DFT results

Crystal  Symmetry  Case  Method  Average volume per atom [A^3/atom]
GeSi13  Cm  pressure: 1 GPa  LDA  20
CrAl5  P-62m  -  SCAN+rVV10  15
ordered Mg0.5Hg0.5SnO3  R3  -  HSE06  12
BeZn3TeS3  Amm2  -  PBEsol  20